Relaxed structures from a DFT study of these cases:
- B on Si's site with added H near the interface of HfO2/SiO2 on Si0.75Ge0.25(001) strained to Si
- B on Si's site near the interface of HfO2/SiO2 on Si0.75Ge0.25(001) strained to Si

They can include metastable forms and reference structures, such as a clean host or a free molecule. Learned potentials proposed many of the starting structures, and made any amorphous part.

A periodic cell (BGe22H4Hf33O130Si99, charge -1), relaxed in HSE06:
289
Lattice="10.8885 0 0 0 10.8885 0 1.0626 -0.3853 38.1647" pbc="T T T"
O 2.84 2.752 0.097
O 8.309 8.126 0.147
Si 9.473 9.258 0.243
Si 4.044 3.844 0.267
Si 1.99 7.062 0.334
Si 4.056 9.389 0.33
Si 1.597 1.735 0.365
Si 7.205 6.976 0.442
Si 7.488 1.792 0.537
Si 9.122 3.558 0.535
Ge 2.823 0.057 1.602
Si 0.231 8.127 1.551
Si 8.502 0.035 1.669
Si 5.663 2.754 1.661
Si 3.065 5.501 1.665
Ge 5.577 8.168 1.665
Ge 0.061 2.747 1.792
Ge 8.304 5.386 1.783
Si 4.286 1.368 3.014
Ge 1.55 4.208 3.025
Si 9.803 6.785 3.031
Si 1.51 9.511 3.012
Ge 7.007 9.602 3.009
Si 4.326 6.793 3.149
Si 9.759 1.281 3.197
Si 6.904 4.083 3.169
Si 5.596 0.002 4.433
Si 8.34 2.702 4.446
Ge 2.926 2.759 4.414
Ge 8.363 8.143 4.407
Si 2.902 8.191 4.407
Si 0.223 5.505 4.489
Si 0.245 10.837 4.498
Si 5.642 5.459 4.551
Si 1.578 1.364 5.825
Si 6.966 1.357 5.769
Si 9.728 4.089 5.794
Si 1.611 6.831 5.824
Si 4.285 9.486 5.842
Si 9.727 9.512 5.796
Si 4.234 4.148 5.855
Si 6.979 6.831 5.898
Ge 5.606 2.719 7.149
Si 2.955 0.029 7.173
Ge 8.324 -0.022 7.153
Si 0.216 2.747 7.172
Si 8.394 5.463 7.176
Ge 11.069 8.143 7.177
Ge 3.056 5.629 7.322
Si 5.495 8.032 7.331
Si 9.724 1.367 8.519
Si 1.577 4.149 8.525
Si 6.949 9.484 8.546
Si 4.283 1.367 8.585
Ge 6.943 4.164 8.553
B 4.324 6.819 8.552
Si 9.714 6.793 8.598
Ge 1.604 9.522 8.559
Si 5.477 5.622 9.769
Ge 3.103 8.029 9.791
Si 5.681 0.015 9.924
Si 11.04 -0.014 9.888
Ge 8.331 2.715 9.929
Si 2.936 2.804 9.885
Si 11.1 5.445 9.937
Si 8.34 8.182 9.93
Si 1.539 1.396 11.1
Si 6.92 6.813 11.209
Si 4.346 9.513 11.222
Si 9.694 4.114 11.258
Si 4.314 4.171 11.275
Si 1.602 6.824 11.257
Si 9.687 9.543 11.323
Si 6.99 1.343 11.372
Ge 2.94 0.074 12.445
Ge 11.046 2.656 12.52
Ge 8.288 5.476 12.623
Si 11.106 8.175 12.619
Si 5.639 2.757 12.693
Si 2.971 5.538 12.665
Ge 5.676 8.189 12.708
Si 8.33 -0.025 12.768
Si 1.63 9.588 13.842
Ge 1.557 4.079 13.852
Si 4.267 1.331 13.995
Si 9.756 1.316 14.04
Si 9.717 6.848 14
Si 6.964 4.101 14.11
Si 4.234 6.911 14.155
Ge 7.026 9.519 14.312
Si 2.632 2.494 15.183
Si 10.88 5.213 15.168
Si 0.54 0.176 15.261
Si 8.687 2.972 15.275
Si 3.258 8.776 15.307
Si 5.044 10.431 15.335
Si 5.845 5.759 15.411
Si 8.252 7.829 15.583
O 1.564 1.371 15.704
O 9.784 4.109 15.755
O 7.071 6.741 15.861
H 0.729 5.838 16.288
O 3.069 3.271 16.549
O 8.151 2.213 16.63
H 5.268 -0.016 16.744
O 11.193 10.257 16.683
O 5.149 5.39 16.847
O 2.487 8.67 16.796
O 8.907 8.056 17.09
Si 1.283 9.373 17.639
Si 7.868 2.713 18.132
Si 2.595 3.376 18.082
O 6.473 3.531 18.088
O 1.076 3.982 18.21
O 10.05 5.916 18.173
Si 5.318 4.645 18.253
Si 9.8 7.507 18.329
O 11.228 8.26 18.347
O 9.231 3.472 18.621
O 2.666 1.912 18.742
O 3.826 4.216 18.756
Si 10.511 4.484 18.782
O 1.957 10.267 18.817
O 7.501 1.486 19.101
O 5.932 5.57 19.442
Si 2.053 0.755 19.658
O 9.035 7.76 19.776
O 11.438 1.256 20.043
O 6.662 10.08 20.131
Si 7.531 0.551 20.398
O 10.721 4.694 20.364
O 9.116 0.244 20.636
Si 6.373 5.183 20.949
O 2.912 0.58 21.014
Si 10.388 1.023 21.217
O 7.815 4.534 21.245
Si 9.199 7.982 21.371
Hf 5.996 8.79 21.441
O 5.27 4.162 21.594
O 6.364 6.652 21.661
O 7.052 1.221 21.782
O 3.243 5.765 21.834
O 10.349 8.94 21.795
Hf 9.712 4.459 21.968
O 10.031 2.406 22.063
O 4.154 8.232 22.053
O 9.314 6.567 22.218
O 7.846 8.546 22.186
O 2.844 3.154 22.33
O 1.558 7.711 22.317
Si 3.881 4.373 22.353
O 11.053 0.278 22.497
Si 3.017 7.193 22.538
O 5.426 10.248 22.733
Hf 3.123 1.039 22.917
O 11.271 4.801 23.309
Hf 0.7 9.239 23.296
O 2.599 9.965 23.445
Hf 7.573 6.625 23.474
Hf 6.575 0.849 23.671
O 4.879 1.925 23.727
O 1.584 1.823 23.883
O 3.837 4.601 24.009
O 6.466 5.004 23.991
Hf 10.435 1.546 24.109
O 8.849 4.863 24.106
O 8.403 1.979 24.163
O 3.347 7.211 24.21
O 5.88 7.6 24.212
Hf 1.84 3.832 24.337
Hf 4.448 9.193 24.285
O 11.458 7.83 24.826
Hf 10.419 6.032 24.886
O 8.72 7.433 24.938
O 10.642 10.616 24.899
O 6.221 10.155 25.051
O 3.712 0.325 25.242
Hf 7.496 3.605 25.178
Hf 5.04 5.915 25.155
O 11.003 3.061 25.423
O 1.371 5.484 25.614
O 6.568 1.677 25.679
Hf 4.531 2.18 25.864
O 2.711 3.007 26.054
O 5.581 4.004 26.097
Hf 2.154 7.314 26.175
O 3.708 8.77 26.187
O 6.694 6.267 26.497
O 3.75 6.021 26.672
O 8.612 9.763 26.681
O 9.785 5.996 26.765
Hf 6.829 -0.245 26.911
Hf 8.302 7.574 26.94
O 1.462 0.769 27.026
O 1.283 9.118 27.04
Hf 10.531 10.425 26.954
O 7.983 3.75 27.073
Hf 3.023 10.464 27.079
O 9.932 1.452 27.212
Hf 0.939 2.707 27.325
O 4.694 0.899 27.513
O 6.503 8.828 27.727
Hf 6.511 4.914 28.063
O 1.942 6.897 28.231
O 9.975 7.929 28.183
O 7.261 1.139 28.34
O 10.387 3.912 28.362
Hf 8.874 2.495 28.547
O 2.242 3.781 28.484
O 4.91 3.683 28.64
Hf 3.38 5.465 28.661
O 8.026 6.17 28.708
Hf 9.959 5.855 28.912
O 5.218 6.398 29.01
O 2.776 9.712 29.045
O 10.624 10.323 29.034
Hf 0.831 8.504 29.146
Hf 5.597 1.879 29.37
O 0.922 1.865 29.525
O 7.301 3.461 29.576
Hf 5.769 8.335 29.558
O 5.409 10.489 29.82
O 3.73 1.507 30.06
O 11.066 6.929 30.274
O 9.269 1.863 30.43
Hf 2.357 2.968 30.37
O 2.894 5.1 30.541
O 7.378 8.211 30.542
Hf 3.614 10.366 30.695
Hf 10.894 0.479 30.75
O 9.547 4.639 30.921
O 4.419 8.483 31.064
O 0.897 9.349 31.052
O 5.855 2.493 31.412
Hf 7.931 3.234 31.571
O 1.947 0.837 31.765
O 1.067 3.678 31.832
Si 10.586 4.485 32.139
Si 7.718 8.398 32.109
O 3.514 3.381 32.227
O 7.077 4.915 32.257
Hf 11.165 7.859 32.323
O 9.883 0.092 32.442
O 2.403 7.206 32.428
O 9.177 7.834 32.356
O 7.476 9.942 32.49
Hf 2.521 5.179 32.634
Si 4.832 2.592 32.685
O 7.817 1.694 32.791
O 11.247 5.803 32.78
O 6.515 7.581 32.925
O 3.212 9.832 32.865
O 4.252 1.108 33.03
Si 8.416 0.239 33.099
O 4.739 5.947 33.111
Hf 4.059 7.945 33.139
Si 2.743 0.466 33.159
O 9.776 3.575 33.243
Si 6.386 5.932 33.268
O 5.427 3.298 34.025
O 11.176 8.706 34.109
O 1.92 0.775 34.471
O 2.454 5.198 34.587
O 8.269 0.057 34.718
O 7.19 5.835 34.679
Si 9.987 3.417 34.91
O 3.423 7.601 34.985
O 11.514 2.868 35.242
O 8.794 2.483 35.423
O 9.631 4.894 35.439
O 9.262 7.445 35.416
O 3.488 2.513 35.492
Si 1.958 1.936 35.617
Si 5.112 2.771 35.559
Si 2.448 6.441 35.621
Si 10.754 8.123 35.55
Si 7.809 1.224 35.739
O 6.198 1.544 35.662
Si 8.488 6.043 35.651
O 11.827 6.963 35.873
O 5.446 3.75 36.814
O 10.817 9.18 36.803
O 1.871 1.235 37.065
O 2.845 5.876 37.087
O 7.874 5.966 37.143
O 8.117 0.773 37.24
H 5.763 9.578 37.282
H 10.654 3.59 37.364
O 3.99 7.924 38.011

A periodic cell (BGe22H4Hf33O130Si99, net moment 1 μB), relaxed in HSE06:
289
Lattice="10.8885 0 0 0 10.8885 0 1.0626 -0.3853 38.1647" pbc="T T T"
O 2.841 2.754 0.122
O 8.313 8.129 0.169
Si 9.477 9.26 0.23
Si 4.046 3.846 0.255
Si 1.993 7.061 0.318
Si 4.062 9.393 0.32
Si 1.595 1.737 0.356
Si 7.209 6.975 0.431
Si 7.49 1.793 0.522
Si 9.127 3.561 0.525
Si 0.236 8.129 1.543
Ge 2.824 0.058 1.599
Si 8.506 0.039 1.663
Si 5.668 2.757 1.655
Si 3.067 5.502 1.66
Ge 5.581 8.171 1.663
Ge 0.06 2.748 1.793
Ge 8.306 5.383 1.781
Si 4.289 1.369 3
Ge 1.552 4.211 3.014
Si 9.807 6.785 3.015
Si 1.511 9.513 3.004
Ge 7.011 9.606 2.997
Si 4.327 6.796 3.139
Si 9.758 1.283 3.194
Si 6.905 4.084 3.164
Si 5.598 0.005 4.434
Si 8.34 2.705 4.448
Ge 2.928 2.759 4.414
Ge 8.367 8.144 4.406
Si 2.904 8.194 4.404
Si 0.219 5.503 4.49
Si 5.643 5.463 4.548
Si 0.248 10.838 4.496
Si 1.578 1.364 5.82
Si 6.968 1.358 5.764
Si 4.236 4.149 5.845
Si 9.727 4.089 5.793
Si 1.612 6.829 5.811
Si 4.287 9.488 5.835
Si 9.731 9.511 5.788
Si 6.981 6.833 5.889
Si 2.957 0.029 7.175
Ge 8.325 -0.025 7.161
Si 0.218 2.748 7.174
Ge 5.607 2.721 7.16
Si 8.394 5.465 7.18
Ge 11.072 8.142 7.185
Ge 3.055 5.627 7.329
Si 5.498 8.034 7.331
Si 9.726 1.367 8.515
Si 1.577 4.147 8.527
B 4.326 6.819 8.538
Si 6.949 9.482 8.547
Si 4.283 1.366 8.586
Ge 6.946 4.166 8.553
Si 9.713 6.793 8.598
Ge 1.606 9.523 8.556
Si 5.474 5.624 9.783
Ge 3.106 8.026 9.803
Si 5.683 0.015 9.931
Si 11.038 -0.015 9.898
Ge 8.332 2.712 9.942
Si 2.937 2.804 9.893
Si 11.101 5.444 9.944
Si 8.341 8.181 9.938
Si 1.541 1.393 11.101
Si 6.922 6.814 11.213
Si 4.351 9.509 11.222
Si 9.695 4.114 11.26
Si 4.313 4.17 11.282
Si 1.601 6.822 11.26
Si 9.686 9.541 11.328
Si 6.989 1.341 11.379
Ge 2.939 0.071 12.459
Ge 11.049 2.652 12.534
Ge 8.285 5.472 12.642
Si 11.106 8.172 12.627
Si 5.639 2.758 12.703
Si 2.97 5.538 12.674
Ge 5.68 8.189 12.724
Si 8.329 -0.028 12.777
Si 1.629 9.583 13.847
Ge 1.556 4.081 13.857
Si 4.268 1.331 14.002
Si 9.755 1.312 14.044
Si 9.719 6.846 14.005
Si 6.961 4.098 14.124
Si 4.231 6.913 14.16
Ge 7.027 9.52 14.322
Si 2.629 2.496 15.195
Si 10.882 5.212 15.181
Si 0.538 0.17 15.272
Si 8.687 2.963 15.29
Si 3.254 8.776 15.32
Si 5.044 10.434 15.347
Si 5.838 5.759 15.426
Si 8.256 7.827 15.597
O 1.56 1.369 15.695
O 9.784 4.105 15.747
O 7.071 6.741 15.85
H 0.735 5.838 16.296
O 8.16 2.198 16.636
O 3.063 3.274 16.552
O 11.194 10.249 16.683
H 5.276 -0.01 16.751
O 2.484 8.668 16.799
O 5.134 5.406 16.854
O 8.911 8.052 17.092
Si 1.282 9.369 17.654
O 6.48 3.546 18.043
Si 7.864 2.715 18.138
Si 2.593 3.373 18.093
O 1.075 3.982 18.209
O 10.05 5.911 18.164
Si 5.319 4.646 18.257
Si 9.799 7.498 18.341
O 11.228 8.252 18.347
O 9.233 3.469 18.614
O 2.665 1.905 18.735
O 3.83 4.209 18.756
Si 10.51 4.483 18.791
O 1.958 10.267 18.818
O 7.471 1.502 19.108
O 5.94 5.563 19.441
Si 2.055 0.755 19.669
O 9.029 7.754 19.775
O 11.44 1.257 20.043
O 6.658 10.081 20.127
Si 7.525 0.552 20.4
O 10.72 4.698 20.367
O 9.115 0.254 20.61
O 2.917 0.578 21.018
Si 6.376 5.184 20.956
Si 10.383 1.025 21.214
O 7.817 4.531 21.238
Si 9.197 7.984 21.374
Hf 5.994 8.796 21.448
O 5.271 4.163 21.593
O 6.369 6.656 21.657
O 7.057 1.216 21.788
O 3.243 5.763 21.831
O 10.355 8.94 21.776
Hf 9.709 4.459 21.978
O 4.152 8.231 22.044
O 10.027 2.408 22.057
O 9.311 6.569 22.216
O 7.848 8.553 22.186
O 2.848 3.151 22.33
O 1.557 7.709 22.312
Si 3.882 4.373 22.354
O 11.039 0.276 22.494
Si 3.016 7.192 22.534
O 5.417 10.254 22.734
Hf 3.128 1.038 22.927
O 11.271 4.803 23.307
Hf 0.697 9.236 23.29
O 2.594 9.963 23.442
Hf 7.572 6.631 23.478
Hf 6.574 0.849 23.679
O 4.883 1.932 23.731
O 1.581 1.822 23.878
O 3.836 4.602 24.009
O 6.466 5.008 23.988
Hf 10.432 1.544 24.109
O 8.85 4.864 24.101
O 8.401 1.982 24.162
O 3.346 7.212 24.206
O 5.878 7.605 24.207
Hf 1.839 3.831 24.335
Hf 4.443 9.194 24.285
O 11.457 7.829 24.821
Hf 10.419 6.032 24.887
O 8.721 7.435 24.939
O 10.64 10.614 24.896
O 6.217 10.155 25.052
O 3.709 0.329 25.233
Hf 7.495 3.607 25.177
Hf 5.038 5.917 25.153
O 11.001 3.063 25.42
O 1.371 5.484 25.613
O 6.569 1.677 25.684
Hf 4.532 2.185 25.866
O 2.709 3.006 26.051
O 5.58 4.006 26.094
Hf 2.152 7.314 26.171
O 3.705 8.772 26.186
O 6.694 6.267 26.493
O 3.749 6.024 26.671
O 8.609 9.763 26.68
O 9.783 5.995 26.764
Hf 6.827 -0.247 26.912
Hf 8.3 7.575 26.94
O 1.458 0.771 27.023
O 1.28 9.118 27.036
Hf 10.528 10.426 26.95
O 7.982 3.75 27.073
Hf 3.02 10.466 27.074
O 9.93 1.453 27.208
Hf 0.935 2.708 27.32
O 4.69 0.898 27.511
O 6.505 8.823 27.726
Hf 6.508 4.915 28.06
O 1.936 6.895 28.228
O 9.973 7.928 28.182
O 7.258 1.137 28.341
O 10.384 3.91 28.363
Hf 8.871 2.494 28.543
O 2.24 3.779 28.483
O 4.907 3.678 28.635
Hf 3.376 5.465 28.655
O 8.024 6.168 28.707
Hf 9.956 5.855 28.907
O 5.214 6.395 29.008
O 2.772 9.71 29.038
O 10.622 10.322 29.032
Hf 0.83 8.505 29.139
Hf 5.594 1.877 29.365
O 0.92 1.864 29.527
O 7.296 3.46 29.574
Hf 5.769 8.332 29.555
O 5.403 10.481 29.814
O 3.73 1.503 30.063
O 11.062 6.932 30.276
O 9.264 1.861 30.431
Hf 2.356 2.966 30.366
O 2.892 5.101 30.54
O 7.378 8.211 30.542
Hf 10.892 0.478 30.745
Hf 3.608 10.361 30.688
O 9.544 4.636 30.924
O 0.902 9.35 31.048
O 4.416 8.478 31.064
O 5.856 2.487 31.412
Hf 7.929 3.231 31.564
O 1.947 0.837 31.768
O 1.068 3.678 31.831
Si 10.586 4.484 32.137
Si 7.717 8.401 32.107
O 3.515 3.383 32.226
O 7.079 4.912 32.26
Hf 11.163 7.857 32.309
O 9.883 0.09 32.442
O 2.402 7.206 32.428
O 9.175 7.839 32.363
O 7.471 9.944 32.491
Hf 2.52 5.18 32.623
Si 4.832 2.592 32.681
O 7.82 1.699 32.801
O 11.245 5.803 32.779
O 6.514 7.582 32.925
O 3.217 9.833 32.867
O 4.251 1.113 33.046
Si 8.417 0.24 33.094
O 4.738 5.946 33.112
Hf 4.061 7.946 33.129
Si 2.744 0.466 33.157
O 9.783 3.573 33.248
Si 6.385 5.933 33.264
O 5.427 3.3 34.023
O 11.184 8.7 34.107
O 1.923 0.773 34.474
O 2.449 5.194 34.585
O 8.272 0.055 34.717
O 7.19 5.836 34.679
Si 9.99 3.417 34.906
O 3.426 7.602 34.986
O 11.514 2.869 35.255
O 8.802 2.483 35.437
O 9.632 4.891 35.448
O 9.267 7.444 35.426
O 3.49 2.513 35.51
Si 5.114 2.771 35.55
Si 10.761 8.119 35.541
Si 1.959 1.937 35.611
Si 8.49 6.042 35.641
Si 2.451 6.441 35.609
Si 7.812 1.225 35.729
O 6.201 1.549 35.67
O 11.833 6.967 35.892
O 5.445 3.75 36.814
O 10.815 9.182 36.8
O 1.87 1.237 37.067
O 2.853 5.873 37.081
O 7.877 5.967 37.141
O 8.114 0.768 37.238
H 5.769 9.584 37.276
H 10.674 3.61 37.368
O 3.997 7.925 38.018

A periodic cell (BGe22H5Hf33O130Si99, charge -2), relaxed in r2SCAN:
290
Lattice="10.8885 0 0 0 10.8885 0 1.0626 -0.3853 38.1647" pbc="T T T"
O 2.84 2.765 0.039
O 8.303 8.128 0.089
Si 9.464 9.265 0.231
Si 4.045 3.861 0.251
Si 1.989 7.067 0.331
Si 4.057 9.392 0.315
Si 1.599 1.748 0.352
Si 7.202 6.979 0.43
Si 7.492 1.799 0.518
Si 9.131 3.568 0.508
Si 0.232 8.141 1.532
Ge 2.823 0.063 1.585
Si 5.663 2.759 1.631
Si 8.496 0.042 1.661
Si 3.062 5.508 1.662
Ge 5.579 8.175 1.653
Ge 0.067 2.758 1.779
Ge 8.31 5.394 1.762
Si 4.294 1.374 2.999
Ge 1.553 4.211 3.029
Si 9.812 6.792 3.014
Si 1.517 9.513 3.003
Ge 6.996 9.618 3.004
Si 6.91 4.082 3.144
Si 4.319 6.812 3.142
Si 9.763 1.289 3.187
Si 5.563 -0.01 4.44
Si 8.345 2.709 4.442
Ge 2.935 2.76 4.413
Si 2.928 8.23 4.42
Ge 8.37 8.153 4.377
Si 0.25 -0.046 4.491
Si 0.225 5.512 4.488
Si 5.645 5.461 4.516
Si 6.959 1.356 5.749
Si 1.592 1.359 5.828
Si 9.737 4.089 5.805
Si 1.62 6.849 5.81
Si 7.012 6.808 5.843
Si 9.726 9.513 5.791
Si 4.247 4.157 5.85
Si 4.358 9.43 5.901
Si 2.982 0.012 7.147
Ge 8.326 -0.005 7.144
Ge 5.612 2.717 7.146
Si 0.227 2.743 7.166
Si 8.392 5.471 7.183
Ge 11.074 8.147 7.177
Ge 3.046 5.631 7.316
Si 5.721 7.834 7.532
H 6.841 6.936 8.374
Si 9.732 1.369 8.519
Si 1.578 4.15 8.527
Si 4.273 1.373 8.578
Ge 6.946 4.159 8.552
B 4.272 6.788 8.594
Si 9.709 6.806 8.6
Ge 1.609 9.537 8.55
Si 6.979 9.535 8.585
Si 5.494 5.622 9.777
Ge 3.082 8.034 9.797
Si 5.677 0.045 9.933
Si 11.046 -0.013 9.895
Ge 8.331 2.711 9.929
Si 2.944 2.812 9.893
Si 11.102 5.457 9.936
Si 8.352 8.198 9.947
Si 1.546 1.401 11.109
Si 6.928 6.824 11.221
Si 4.347 9.516 11.221
Si 9.693 4.117 11.257
Si 4.332 4.168 11.296
Si 1.598 6.827 11.277
Si 9.702 9.542 11.349
Si 6.994 1.352 11.39
Ge 2.944 0.074 12.459
Ge 11.05 2.666 12.527
Ge 8.292 5.48 12.637
Si 5.643 2.756 12.722
Si 2.972 5.53 12.676
Ge 5.675 8.193 12.72
Si 11.115 8.179 12.652
Si 8.338 -0.018 12.786
Ge 1.555 4.079 13.876
Si 1.641 9.592 13.871
Si 4.273 1.325 14.019
Si 9.722 6.846 14.025
Si 9.764 1.328 14.057
Si 6.973 4.105 14.133
Si 4.231 6.911 14.166
Ge 7.026 9.528 14.327
Si 2.636 2.492 15.198
Si 10.89 5.217 15.2
Si 0.544 0.182 15.286
Si 8.7 2.983 15.297
Si 3.264 8.772 15.337
Si 5.845 5.764 15.419
Si 5.047 10.43 15.372
Si 8.246 7.834 15.591
O 1.57 1.375 15.759
O 9.797 4.114 15.82
O 7.064 6.749 15.904
H 0.749 5.848 16.315
O 3.09 3.275 16.566
O 8.155 2.216 16.654
O 11.185 10.258 16.715
H 5.269 -0.01 16.783
O 2.482 8.655 16.832
O 5.137 5.391 16.861
O 8.902 8.064 17.11
Si 1.275 9.364 17.661
Si 2.606 3.37 18.094
O 6.476 3.541 18.128
Si 7.867 2.714 18.151
O 1.078 3.964 18.227
O 10.036 5.907 18.191
Si 5.312 4.654 18.264
Si 9.79 7.502 18.338
O 11.22 8.255 18.387
O 9.235 3.454 18.671
O 2.69 1.906 18.761
O 3.825 4.22 18.788
Si 10.514 4.476 18.789
O 1.95 10.256 18.849
O 7.491 1.479 19.113
O 5.925 5.593 19.453
Si 2.061 0.752 19.67
O 9.011 7.745 19.791
O 0.561 1.277 20.055
O 6.67 10.069 20.149
Si 7.538 0.546 20.407
O 10.743 4.705 20.377
O 9.125 0.239 20.641
Si 6.379 5.183 20.95
O 2.916 0.567 21.036
Si 10.395 1.026 21.222
O 7.827 4.534 21.24
Si 9.197 7.983 21.379
Hf 6.001 8.785 21.456
O 5.283 4.148 21.597
O 6.373 6.648 21.677
O 7.063 1.218 21.796
O 3.25 5.752 21.828
O 10.355 8.947 21.778
Hf 9.722 4.458 21.966
O 10.031 2.407 22.075
O 4.15 8.225 22.06
O 9.326 6.57 22.238
O 7.851 8.554 22.212
O 2.845 3.138 22.329
Si 3.887 4.357 22.348
O 1.549 7.691 22.319
O 11.062 0.277 22.502
Si 3.013 7.178 22.536
O 5.406 10.259 22.732
Hf 3.137 1.026 22.935
O 11.288 4.804 23.307
Hf 0.694 9.23 23.293
Hf 7.58 6.618 23.484
O 2.59 9.948 23.455
Hf 6.576 0.843 23.681
O 4.896 1.942 23.736
O 1.592 1.808 23.902
O 3.84 4.59 24.009
O 6.467 4.993 23.982
Hf 10.435 1.534 24.118
O 8.857 4.855 24.117
O 8.407 1.968 24.168
O 3.344 7.195 24.212
O 5.881 7.599 24.21
Hf 1.844 3.821 24.333
Hf 4.445 9.182 24.281
O 11.46 7.822 24.827
Hf 10.426 6.024 24.89
O 8.724 7.441 24.944
O 10.634 10.595 24.897
O 6.223 10.139 25.048
Hf 5.039 5.91 25.147
O 3.718 0.325 25.225
Hf 7.502 3.596 25.172
O 10.998 3.063 25.422
O 1.377 5.472 25.626
O 6.576 1.662 25.699
Hf 4.538 2.183 25.875
O 2.717 3.003 26.06
O 5.586 3.999 26.093
Hf 2.157 7.307 26.173
O 3.716 8.762 26.189
O 6.698 6.261 26.487
O 3.758 6.011 26.668
O 8.602 9.76 26.682
O 9.789 5.989 26.767
Hf 6.818 -0.25 26.912
Hf 8.298 7.574 26.941
O 1.457 0.763 27.007
O 1.283 9.11 27.032
Hf 10.522 10.408 26.953
O 7.996 3.748 27.064
Hf 3.022 10.461 27.068
O 9.924 1.44 27.196
Hf 0.941 2.703 27.322
O 4.694 0.88 27.511
O 6.487 8.814 27.715
Hf 6.511 4.904 28.054
O 1.951 6.898 28.232
O 9.973 7.938 28.178
O 7.267 1.127 28.346
O 10.391 3.906 28.356
Hf 8.879 2.486 28.541
O 2.241 3.783 28.477
O 4.906 3.665 28.619
Hf 3.382 5.461 28.66
O 8.023 6.165 28.706
Hf 9.956 5.845 28.915
O 5.226 6.382 29.006
O 2.772 9.717 29.033
O 10.62 10.325 29.034
Hf 0.833 8.501 29.145
Hf 5.6 1.873 29.371
O 0.924 1.859 29.5
O 7.303 3.462 29.562
Hf 5.76 8.323 29.55
O 5.416 10.488 29.827
O 3.725 1.503 30.044
O 11.073 6.922 30.266
O 9.283 1.873 30.428
Hf 2.354 2.963 30.363
O 2.904 5.101 30.539
O 7.376 8.192 30.522
Hf 10.9 0.48 30.749
Hf 3.612 10.361 30.689
O 9.539 4.661 30.886
O 4.4 8.466 31.042
O 0.906 9.349 31.049
O 5.843 2.506 31.394
Hf 7.928 3.239 31.564
O 1.943 0.846 31.752
O 1.047 3.676 31.808
Si 10.569 4.493 32.114
Si 7.708 8.386 32.094
O 3.495 3.368 32.228
O 7.065 4.923 32.222
O 9.169 7.821 32.341
Hf 11.163 7.861 32.325
O 9.875 0.086 32.43
O 2.389 7.201 32.416
O 7.465 9.935 32.46
Hf 2.509 5.172 32.634
Si 4.828 2.592 32.678
O 7.794 1.684 32.761
O 11.231 5.802 32.777
O 6.495 7.578 32.907
O 3.2 9.825 32.851
O 4.258 1.096 33.009
Si 8.401 0.232 33.083
Si 2.741 0.466 33.149
O 4.718 5.933 33.091
Hf 4.046 7.939 33.135
O 9.736 3.576 33.199
Si 6.368 5.924 33.252
O 5.436 3.306 34.005
O 11.169 8.724 34.093
O 1.914 0.769 34.458
O 2.442 5.188 34.581
O 8.248 0.052 34.697
O 7.176 5.824 34.657
Si 9.966 3.42 34.88
O 3.403 7.594 34.968
O 11.498 2.871 35.181
O 3.476 2.53 35.445
O 8.765 2.49 35.38
O 9.626 4.905 35.394
O 9.241 7.456 35.375
Si 5.104 2.786 35.549
Si 10.734 8.133 35.538
O 6.179 1.545 35.647
Si 1.946 1.949 35.596
Si 8.477 6.048 35.633
Si 2.426 6.434 35.622
Si 7.792 1.223 35.726
O 11.8 6.955 35.838
O 5.441 3.781 36.783
O 10.81 9.196 36.777
O 1.855 1.26 37.044
O 2.826 5.87 37.079
O 7.869 5.961 37.122
O 8.129 0.764 37.214
H 10.663 3.589 37.329
H 5.761 9.578 37.26
O 4.002 7.913 37.973
